Simulation summary

the second transition state in the aqueous oxidation of the Ge-Si bond of Ge(OH)2-Si on an edge of a ten-atom cage cut from silicon and capped with H, as on a (100) face, with Si elsewhere (a cluster model of SiGe) by peracetic acid (3 further explicit waters, etchant at 1 mol/L, multistep oxidation; at this point: Ge-O forms, Ge-Si breaks and O-O breaks) was studied in ωB97M-V/SMD//B3LYP-D4, where its WBI(Ge–Si_leaving) equals 0.64, its IAO partial charge of the central Ge equals 0.71 e, its IAO atomic charge on the departing Si atom equals 0.45 e and its Wiberg bond index of the forming Ge–O bond equals 0.11.

trisilylamine adsorbed on hydroxylated bixbyite In2O3(111), with 3.4 bridging OH per nm² (molecular adsorption, coverage 0.56 nm⁻²) was studied in r²SCAN+rVV10 (remark: at best metastable, as a reacted form is lower in r2SCAN+rVV10; a bond of the surface opens), where its E_def(surface) equals 1.93 eV, its molecular deformation energy on adsorption equals 3.97 eV, its E_int between the deformed adsorbate and surface equals -7.40 eV and its dispersion component of the adsorption energy from the nonlocal correlation functional equals -0.62 eV.

Within r²SCAN, an O atom (bonded to 1 In, 1 Ga and 1 Zn; 2.95 Å from the defect) at interstitial H (charge +1; as a hydroxyl; nearest metals Ga at 2.4 Å, Ga at 2.5 Å, Zn at 2.9 Å, In at 3.1 Å and Ga at 3.2 Å) in amorphous indium gallium zinc oxide with an atomic ratio of In:Ga:Zn = 1:2:1 (remark: such values missed their lab check; a learned potential made the glass; the sign means little, as η is near 1) is found to have a ¹⁷O C_Q of 5.26 MHz and a quadrupole asymmetry parameter η of 0.91.

The etch step (*Ge)2(*SiH)Ge• + NF3(g) → (*Ge)2(*SiH)GeF + NF2(g) (the dangling bond taking F from NF3) on (2×1)-reconstructed Si0.5Ge0.5(100) surface with each dimer atom terminated by one hydrogen atom (supercell cross-section 1.22 nm²) was studied in transition-state theory on HSE06-D3(BJ)//r²SCAN+rVV10 (remark: this method missed its lab check on barriers; one random arrangement of the alloy; semilocal DFT tends to lower or remove radicals' barriers), where its log base 10 of the number of barrier crossings per second per open site from the gas at 25 °C and 1 Torr equals -0.6, its log base 10 of the number of barrier crossings per second per open site from the gas at 250 °C and 1 Torr equals 1.1, its log base 10 of the number of barrier crossings per second per open site from the gas at 600 °C and 1 Torr equals 2.2 and its log10(k/s⁻¹) for barrier crossing from the adsorbed state at 25 °C equals 7.9.

Within r²SCAN, the complex formed by an interstitial H atom and a Cd monovacancy in sphalerite-type CdTe (-1 charge state, C_3v configuration) is found to have a H-Te bond distance at the defect in the 64-site cell with one k-point of 1.665 Å and a total magnetic moment (spin contribution) of 0 Bohr magnetons.

the gas-phase ion-pair formation e⁻ + W(CO)4(NCMe) → W(CO)4⁻ + MeCN⁺ + e⁻ (NCMe: acetonitrile) was studied in PBE0-D3(BJ)//ωB97X-D3(BJ) (remark: not checked against measurements), where its thermochemical threshold at 0 K equals 11.44 eV.

Within binary-encounter-Bethe (BEB) theory on G0W0 levels//ωB97X-D3(BJ), gaseous Rh(CO)(NO) (name: carbonyl(nitrosyl)rhodium) (remark: not checked against measurements) is found to have a k_ion (Maxwellian electrons, kBT = 2 eV) of 6.3e-16 m³/s, a k_ion (Maxwellian electrons, kBT = 3 eV) of 4e-15 m³/s, a k_ion (Maxwellian electrons, kBT = 5 eV) of 2.1e-14 m³/s and a k_ion (Maxwellian electrons, kBT = 10 eV) of 9.4e-14 m³/s.

Within transition-state theory on rev-vdW-DF2//r²SCAN+rVV10, the reaction C2H5* + H* → C2H6(g) (recombinative desorption) at a threefold atom at the trench's edge and the dimer atom that it bears (Ga-C2H5 and As-H) on GaAs (001) (beta2(2x4) reconstruction, otherwise clean) (periodic surface cell, 2.55 nm²) (remark: r2SCAN+rVV10 missed its lab check on barriers; a higher saddle may lie on the way; the surface rearranged as it relaxed) is found to have a base-10 logarithm of the barrier-crossing rate constant in s⁻¹ at 400 °C of 1.8, a base-10 logarithm of the barrier-crossing rate constant in s⁻¹ at 550 °C of 3.8 and a base-10 logarithm of the barrier-crossing rate constant in s⁻¹ at 700 °C of 5.3.

Interstitial Fe in MgO (Fm-3m) (charge +3, 5 unpaired electrons) was studied in GGA-PBEsol, where its Fe–O distance to the 4 nearest O neighbors equals 1.82 Å, its Fe–O bond-stretching stiffness for each of the 4 O atoms closest to Fe equals 16.6 eV/Å², its Fe–Mg distance to the 4 nearest Mg neighbors equals 2.30 Å and its Fe–Mg bond-stretching stiffness for each of the 4 Mg atoms closest to Fe equals 9.1 eV/Å².

Within HISS, interstitial O near the interface of amorphous HfO2 on amorphous Al2O3 (0.9 Å into the amorphous HfO2 from interface 1, bonded to 1 Hf + 1 O at charge +2, bonded to 2 Al + 1 Hf at charge -2) (remark: one site in one model; includes a wider rearrangement of the stack; not converged with the cell's size; its depth differs with its charge; the same calculation in HSE06 missed its lab check) is found to have a U_eff (q = 0) of 0.48 eV and a U_eff (q = -1) of -1.04 eV.

Within HSE, an Al atom (bonded to 1 O at 1.81 Å and 3 N at 1.89 to 1.91 Å; bonded to the added O; 1.7 Å into the Al0.25Ga0.75N from the interface at the N face (000-1) of Al0.25Ga0.75N) at an N dangling bond (backed by two Ga and one Al) with O in place of the N (charge 0; 1.2 Å into the Al0.25Ga0.75N from the interface at the N face (000-1) of Al0.25Ga0.75N) in a stack of Al0.25Ga0.75N(0001)–Al2O3 interface structure (remark: one small model of the interface; the glass has partly ordered) is found to have a ground-state intrinsic atomic orbital charge q_IAO of Al of 1.15 e.

The complex formed by an interstitial H atom and a substitutional C impurity at the As site in B3 AlAs (charge -2, C2v symmetry, local vibrational mode: the highest of 14, an asymmetric Al-H-Al stretch) was studied in r²SCAN, where its harmonic wavenumber equals 1286 cm-1, its ω_harm (64-site cell, 1 k-point) equals 1287 cm-1 and its ω_harm (defect H → D) equals 914 cm-1.